First-principles data

Formula  Space group  Case  Method  Ionization potential (IP) [eV]
rock-salt CaS  Fm-3m  (100) surface  r2SCAN+rVV10  5.08
LiCa3RuO6  R-3c  (11-20) surface  r²SCAN  3.77
(10-2) SbAs3Te6 surface  P21/m  -  r2SCAN+rVV10  4.81
Zn2SiTe4  I-42m  (101) surface  r2SCAN+rVV10  5.43
uzonite (As4S5)  -  (10-1) surface  r2SCAN+rVV10  6.20
(201) CrGeSbO6 surface  P-421m  -  r2SCAN+U  6.27
(10-1) Na6Be8O11 surface  P-1  -  r²SCAN  3.10
(021) Ba3MoN4 surface  Pbca  -  r²SCAN  2.59
ZrRhSb  F-43m  (110) surface  r2SCAN+rVV10  4.15
(100) half-Heusler YPdSb surface  -  -  r²SCAN  3.56
(10-14) NaInS2 surface  R-3m  -  r²SCAN  5.62
(100) Cs3InO3 surface  P21/c  -  r²SCAN  2.62